hexagonal ScTe in P6₃/mmc, pressurized to 3 GPa
functional: HSE
frequency of the lowest Γ-point optical mode (negative values denote imaginary frequencies): 81.22 1/cm

tetragonal ScLiK₂I₂Br₄ in I4/m, under biaxial strain of -1.5% in the (110) plane
functional: GGA-PBEsol
frequency of the lowest Γ-point optical mode (negative values denote imaginary frequencies): 15.26 1/cm
mean electronic dielectric constant ε∞: 3.947
n∞ (orientational average): 1.987

Sr2BiCl2 in I4/mmm
functional: GGA-PBEsol
frequency of the lowest Γ-point optical mode (negative values denote imaginary frequencies): 44.09 1/cm

tetragonal Tl₂GaZr in I4/mmm
functional: r²SCAN
frequency of the lowest Γ-point optical mode (negative values denote imaginary frequencies): 42.97 1/cm

tetragonal AgZr₂Si in P4/mmm
functional: GGA-PBEsol
frequency of the lowest Γ-point optical mode (negative values denote imaginary frequencies): 101.7 1/cm

monoclinic PbGe in C2/m, pressurized to 2 GPa
functional: DFT-LDA
frequency of the lowest Γ-point optical mode (negative values denote imaginary frequencies): 27.79 1/cm

rhombohedral AlIn₃Zn₂O₈ in R3̄m
functional: r²SCAN
frequency of the lowest Γ-point optical mode (negative values denote imaginary frequencies): 81.64 1/cm
average κL at room temperature: 12.87 W/m·K
κ_lat ⊥ c at room temperature: 12.46 W/m·K
c-axis phonon thermal conductivity κph at room temperature: 13.68 W/m·K
isotropic average of the lattice thermal conductivity tensor at room temperature in the absence of isotopic disorder: 12.96 W/m·K

trigonal ZnMg₅O₆ in P3̄m1, pressurized to 20 GPa
functional: GGA-PBEsol
frequency of the lowest Γ-point optical mode (negative values denote imaginary frequencies): 123.2 1/cm
average κL at room temperature: 30.42 W/m·K
κ_lat ⊥ c at room temperature: 36.22 W/m·K
c-axis phonon thermal conductivity κph at room temperature: 18.83 W/m·K
isotropic average of the lattice thermal conductivity tensor at room temperature in the absence of isotopic disorder: 33.62 W/m·K

hcp Au in P63/mmc
functional: HSE
frequency of the lowest Γ-point optical mode (negative values denote imaginary frequencies): 42.11 1/cm

cubic Cu₃Ti in Fm3̄m, constrained to the VCu₃ lattice
functional: MACE-MPA-0 (machine-learned potential)
frequency of the lowest Γ-point optical mode (negative values denote imaginary frequencies): 153.9 1/cm

monoclinic CdPb₃Te₄ in C2/m
functional: GGA-PBEsol
frequency of the lowest Γ-point optical mode (negative values denote imaginary frequencies): 43.91 1/cm

tetragonal NiAuCo in I4mm
functional: EAM (force field)
frequency of the lowest Γ-point optical mode (negative values denote imaginary frequencies): 122.7 1/cm

hexagonal InTi₂ in P6₃/mmc
functional: HSE
frequency of the lowest Γ-point optical mode (negative values denote imaginary frequencies): 70.39 1/cm

orthorhombic LiAuCa in Imm2, pressurized to 6 GPa
functional: r²SCAN
frequency of the lowest Γ-point optical mode (negative values denote imaginary frequencies): 58.07 1/cm

triclinic AlPS₃Se in P1, under biaxial strain of +0.8% in the (001) plane
functional: GGA-PBEsol
frequency of the lowest Γ-point optical mode (negative values denote imaginary frequencies): 75.69 1/cm
mean electronic dielectric constant ε∞: 5.825
n∞ (orientational average): 2.414

tetragonal SrBaNa₂As₂ in P4̄m2
functional: GGA-PBEsol
frequency of the lowest Γ-point optical mode (negative values denote imaginary frequencies): 61.65 1/cm

tetragonal SnZn₂Mg₃ in P4/mmm
functional: PET-MAD-S 1.6 (machine-learned potential)
frequency of the lowest Γ-point optical mode (negative values denote imaginary frequencies): 42.74 1/cm

AlAsO4 in P21
functional: GGA-PBEsol
frequency of the lowest Γ-point optical mode (negative values denote imaginary frequencies): -37.32 1/cm
mean electronic dielectric constant ε∞: 2.394
n∞ (orientational average): 1.547
experiment: AlAsO4 (trigonal, P3121): refractive index = 1.596 (at 589.6 nm)

TiTaNb4N6 in P-6m2
functional: GGA-PBEsol
frequency of the lowest Γ-point optical mode (negative values denote imaginary frequencies): 84.36 1/cm
phonon contribution to the basal-plane electrical resistivity at room temperature: 21.91 micro-ohm cm
phonon-limited resistivity along the c axis at room temperature: 27.35 micro-ohm cm
λep: 0.222
electron mean free path at room temperature: 10.49 nm

orthorhombic Au₅Nb in Cmmm, uniaxial [001] strain of -2.4%
functional: HSE
frequency of the lowest Γ-point optical mode (negative values denote imaginary frequencies): 50.53 1/cm

tetragonal SnAgBaNaS₄ in I4̄, pressurized to 2 GPa
functional: r²SCAN
frequency of the lowest Γ-point optical mode (negative values denote imaginary frequencies): 33.62 1/cm
mean electronic dielectric constant ε∞: 5.219
n∞ (orientational average): 2.284
birefringence (ne − no): -0.108

rhombohedral Al₃Ga₄PAs₆ in R3m, uniaxial [0001] strain of -3%
functional: SevenNet-0 (machine-learned potential)
frequency of the lowest Γ-point optical mode (negative values denote imaginary frequencies): 33.83 1/cm

monoclinic Nb₅W in C2/m
functional: PET-OMat-S (machine-learned potential)
frequency of the lowest Γ-point optical mode (negative values denote imaginary frequencies): 120.7 1/cm

tetragonal AlAg₂Pd₂ in I4/mmm, [100], [001] shear strain component = +3%
functional: EAM (force field)
frequency of the lowest Γ-point optical mode (negative values denote imaginary frequencies): 61.31 1/cm

tetragonal HgCd₄SeTe₄ in I4̄, uniaxial [110] strain of -1.2%
functional: Stillinger-Weber (force field)
frequency of the lowest Γ-point optical mode (negative values denote imaginary frequencies): 66.02 1/cm

monoclinic MoZnO₄ in P2/c, uniaxial [001] strain of -1.5%
functional: LC-ωPBE
frequency of the lowest Γ-point optical mode (negative values denote imaginary frequencies): 86.25 1/cm

Ca2SnSe2S in Imm2
functional: DFT-LDA
frequency of the lowest Γ-point optical mode (negative values denote imaginary frequencies): 60.75 1/cm

LaScGa2 in P4/mmm, +1% uniaxial strain along [001]
functional: r²SCAN
frequency of the lowest Γ-point optical mode (negative values denote imaginary frequencies): 82.66 1/cm

B2 PdCu in Pm-3m, -0.5% biaxial strain in the (111) plane
functional: DFT-LDA
frequency of the lowest Γ-point optical mode (negative values denote imaginary frequencies): 227.8 1/cm

orthorhombic VCoO₃ in Cmcm
functional: HSE
frequency of the lowest Γ-point optical mode (negative values denote imaginary frequencies): 80.40 1/cm

rhombohedral ScCsSeTe in R3m
functional: r²SCAN
frequency of the lowest Γ-point optical mode (negative values denote imaginary frequencies): 54.53 1/cm
average κL at room temperature: 2.036 W/m·K
κ_lat ⊥ c at room temperature: 2.347 W/m·K
c-axis phonon thermal conductivity κph at room temperature: 1.413 W/m·K
isotropic average of the lattice thermal conductivity tensor at room temperature in the absence of isotopic disorder: 2.048 W/m·K

hexagonal Be₃As₂ in P6₃/mmc
functional: GGA-PBEsol
frequency of the lowest Γ-point optical mode (negative values denote imaginary frequencies): -272.4 1/cm
mean electronic dielectric constant ε∞: 11.40
n∞ (orientational average): 3.376
birefringence (ne − no): 0.361